Simulation summary

Cd3Zn2Te4Se in Cm was studied in revM06, where its computed band gap Eg equals 2.9 eV.

Within HSE06, SrNiH6 in R-3m is found to have a computed band gap Eg of 3.0 eV.

Nb₂Sn₃Ge in Fdd2, no. 43 (uniaxial strain ε = -1.2% along [001]) was studied in HSE06, where its computed band gap Eg equals 0.0 eV.

Within HSE06, Ti₂AlC MAX phase in P6₃/mmc, no. 194 (biaxial ε∥ = +3%, (101̄0) plane) is found to have a computed band gap Eg of 0.0 eV. Experiment gives unstrained Ti2AlC (MAX phase, P63/mmc) a band gap of 0 eV (a metal, no gap).

Within optB88-vdW, ZnBi₂ in P3̄m1, no. 164 (shear strain of +5.4% between the [11̄00] and [0001] directions) is found to have a computed band gap Eg of 0.0 eV.

Within PBEsol0, ZrHfSnS₆ in P3m1, no. 156 is found to have a computed band gap Eg of 2.4 eV.

Within PBEsol+DMFT, MnAgCu₂ in R3̄m, no. 166 is found to have a computed band gap Eg of 0.0 eV.

Li₂HfZr₃N₆ in Cm, no. 8 was studied in HSE06, where its computed band gap Eg equals 2.8 eV.

UCd₂O₅ in C2/c, no. 15 (+3% biaxial strain in (001), no Poisson relaxation) was studied in PBEsol, where its computed band gap Eg equals 2.0 eV.

Within SCAN0, PbZrO₃ (lead zirconate) in P2₁/m, no. 11 (uniaxial strain ε = +2.4% along [010]) is found to have a computed band gap Eg of 4.9 eV.

Within r2SCAN, Zr6In2N in P4/mmm (+1% uniaxial strain along [110]) is found to have a computed band gap Eg of 0.0 eV.

LiFeHfZrO6 in R3 was studied in HSEsol, where its computed band gap Eg equals 3.7 eV.